First-principles data

1. decomposition of surface-bound SiHCl2 to surface-bound SiHCl and chlorine adatom on W(110): optB88-vdW//rev-vdW-DF2 (remark: the same calculation in rev-vdW-DF2 missed its lab check; the saddle is mainly another motion than the bond's breaking) energy barrier for the surface reaction from the adsorbed initial state 0.03 eV
2. decomposition of surface-bound CHCHCHC to surface-bound CCHCHC and hydrogen adatom on Co(0001): rev-vdW-DF2 (remark: this method missed its lab check) energy barrier for the surface reaction from the adsorbed initial state 0.42 eV
3. Mo(NH3)Cl2(ad) → Mo(HCl)(NH2)Cl(ad) step on the Mo/N termination of β-Mo2N(001): RPBE//rev-vdW-DF2 energy barrier for the surface reaction from the adsorbed initial state 1.72 eV
4. decomposition of surface-bound CHCOH to surface-bound CCOH and hydrogen adatom on Ru(10-15): RPBE//rev-vdW-DF2 energy barrier for the surface reaction from the adsorbed initial state 0.19 eV, E_TS − E(gas-phase reactant) -2.68 eV
5. reaction Al(N(CH3)2)(Cp)* → Al(Cp)* + N(CH3)2* on Al-terminated RuAl(100): optB88-vdW//rev-vdW-DF2 (remark: the same calculation in rev-vdW-DF2 missed its lab check) energy barrier for the surface reaction from the adsorbed initial state 1.01 eV
6. CH3* dissociation to CH2* and H* on NiSi(010) with mixed Ni/Si termination (indexed with b < a < c): optB88-vdW//rev-vdW-DF2 (remark: the same calculation in rev-vdW-DF2 missed its lab check) energy barrier for the surface reaction from the adsorbed initial state 1.51 eV
7. elementary step CHCHCCH* + * → CHCHC* + CH* on Rh(211): RPBE//rev-vdW-DF2 energy barrier for the surface reaction from the adsorbed initial state 0.57 eV
8. elementary step SiH3SiH2* + * → SiH3* + SiH2* on Cu(111): rev-vdW-DF2 (remark: this method missed its lab check) energy barrier for the surface reaction from the adsorbed initial state 0.17 eV
9. H loss from Ta(NH3)F3* to give Ta(NH2)F3* and H* on the N-terminated (10-11) facet of epsilon-TaN: rev-vdW-DF2 (remark: this method missed its lab check) energy barrier for the surface reaction from the adsorbed initial state 0.78 eV
10. decomposition of *I2 to 2 *I over tetragonal MoSi2(112) with silicon termination: rev-vdW-DF2 (remark: this method missed its lab check; the saddle is mainly another motion than the bond's breaking) energy barrier for the surface reaction from the adsorbed initial state 0.06 eV, E_TS − E(gas-phase reactant) -1.21 eV
11. the reaction cyclo[CH2CH2CH2CHCHCH]* → chd* + H* on Si-terminated Mo3Si(110), chd: 1,3-cyclohexadiene: r2SCAN+rVV10//rev-vdW-DF2 (remark: the same calculation in rev-vdW-DF2 missed its lab check) energy barrier for the surface reaction from the adsorbed initial state 1.12 eV
12. cyclo[CH2CH2CH2CH2CH2]* + * → cyclo[CH2CH2CH2CH2CH]* + H* on CoSi(100) (Co/Si-terminated): rev-vdW-DF2 (remark: this method missed its lab check) energy barrier for the surface reaction from the adsorbed initial state 0.70 eV, E_TS − E(gas-phase reactant) 0.07 eV
13. surface reaction SiHF2* → SiHF* + F* on the Ni-terminated δ-Ni2Si(100) surface (axes b < a < c): optB88-vdW//rev-vdW-DF2 (remark: the same calculation in rev-vdW-DF2 missed its lab check) energy barrier for the surface reaction from the adsorbed initial state 1.06 eV
14. Cl atom transfer from adsorbed SiH3Cl to the Si-terminated NiSi2(111) surface, leaving SiH3*: RPBE//rev-vdW-DF2 (remark: the reactant is unbound in this method, so this means little) energy barrier for the surface reaction from the adsorbed initial state 0.76 eV
15. decomposition of surface-bound Ir(CH2CHCH2)(CO)3 to surface-bound Ir(CH2CCH2)(CO)3 and hydrogen adatom on Ir(211): optB88-vdW//rev-vdW-DF2 (remark: the same calculation in rev-vdW-DF2 missed its lab check; it probably has a faster way to split) energy barrier for the surface reaction from the adsorbed initial state 0.05 eV, E_TS − E(gas-phase reactant) -3.78 eV
16. decomposition of surface-bound Al(CH3)3Br to surface-bound Al(CH3)2Br and CH3 on aluminum-terminated Al3Ta(110): optB88-vdW//rev-vdW-DF2 (remark: the same calculation in rev-vdW-DF2 missed its lab check) energy barrier for the surface reaction from the adsorbed initial state 0.39 eV
17. reaction MoCp(CO)2(NO)* → Mo(cyclo[CCHCHCHCH])(CO)2(NO)* + H* on Mo(110) precovered with 11.4 H per nm², 1.75 nm² cell: r2SCAN+rVV10//rev-vdW-DF2 (remark: the same calculation in rev-vdW-DF2 missed its lab check on clean surfaces' barriers; an adsorbed state may be short-lived; the barrier may be too high, as the path starts above the reactants' lowest state) energy barrier for the surface reaction from the adsorbed initial state 2.01 eV
18. H transfer from adsorbed CH2NH2 to the Si/Ti-terminated C54-TiSi2(131) surface (unit cell with a < b < c) to give CHNH2* and H*: optB88-vdW//rev-vdW-DF2 (remark: the same calculation in rev-vdW-DF2 missed its lab check) energy barrier for the surface reaction from the adsorbed initial state 0.93 eV
19. surface reaction SiH2F2* → SiHF2* + H* on the Si-terminated IrSi(011) surface (axes b < a < c): r2SCAN+rVV10//rev-vdW-DF2 (remark: the same calculation in rev-vdW-DF2 missed its lab check; the path may rise further; only an estimate, as no saddle converged; further bonds break past the saddle) energy barrier for the surface reaction from the adsorbed initial state 0.02 eV, E_TS − E(gas-phase reactant) -0.32 eV
20. carbon-depositing step CCCCC* → CCCC* + C* on mixed aluminum/cobalt-terminated CoAl(110): optB88-vdW//rev-vdW-DF2 (remark: the same calculation in rev-vdW-DF2 missed its lab check) energy barrier for the surface reaction from the adsorbed initial state 1.47 eV
21. dissociation of adsorbed TiF2 into adsorbed TiF and F on the N/Ti-terminated TiN(100) surface: r2SCAN+rVV10//rev-vdW-DF2 (remark: the same calculation in rev-vdW-DF2 missed its lab check) energy barrier for the surface reaction from the adsorbed initial state 1.68 eV
22. the reaction Al(C2H5)3F* → Al(C2H5)2F* + C2H5* on Al/Ir-terminated IrAl(110): r2SCAN+rVV10//rev-vdW-DF2 (remark: the same calculation in rev-vdW-DF2 missed its lab check; a bond is so stretched that an adsorbate may be little more than its pieces) energy barrier for the surface reaction from the adsorbed initial state 0.15 eV
23. dissociation of adsorbed W(CH3)5 into adsorbed W(CH3)4 and CH3 on the Si-terminated (112) surface of tetragonal WSi2: RPBE//rev-vdW-DF2 (remark: further bonds break past the saddle; the top lies below the separated reactants or products) energy barrier for the surface reaction from the adsorbed initial state -0.07 eV
24. dissociation of adsorbed CH2N into adsorbed HCN and H on the Hf/N-terminated HfN(100) surface: RPBE//rev-vdW-DF2 (remark: the program warned about an electronic state) energy barrier for the surface reaction from the adsorbed initial state 0.89 eV